r2SCAN ΔSCF predicts that a nearest-neighbor Cl$_\text{C}$–Al$_\text{Si}$ pair in 4H-carborundum (4H polytype, charge -2, on the C site with 4 Si at 1.88 to 1.90 Å and the Si site with 4 C at 1.88 to 1.89 Å, atom: Cl with 3 Si at 2.15 to 2.61 Å and 1 Al at 2.23 Å, part of the defect) (remark: such values missed their lab check, which had only other elements) has a Cl 2p core-level shift with respect to Cl_C in the +3 charge state of -3.00 eV, an initial-state Cl 2p binding-energy shift with respect to the Cl_C defect with charge +3 of -3.22 eV and a final-state component of the Cl 2p CLS (vs. Cl_C with q = +3) of 0.22 eV.
r2SCAN ΔSCF on r2SCAN+rVV10 geometries gives a surface O atom (bonded to H and Ti, and to Zr of the adsorbate; 0.3 Å above the adsorbate-free surface's top heavy atom) beside the adsorbed product of the step O-H* + ZrCl4 → O-ZrCl3* + HCl on hydroxylated anatase TiO$_{2}$(001) surface (4.7 terminal OH/nm²) (adsorbed at an areal density of 0.78/nm²) (remark: its lab check passed, but had no case like this; the real surface's full reconstruction is left out; the product may have lower forms) a BE(O 1s) relative to E$_{vac}$ of the surface prior to adsorption (single-line experimental calibration) of 537.55 eV, an O 1s binding energy shift relative to the substrate peak of 1.90 eV, an initial-state part of BE(O 1s) − BE(substrate O 1s) of 0.54 eV and a final-state (screening) contribution to the O 1s binding energy shift from the substrate line of 1.36 eV.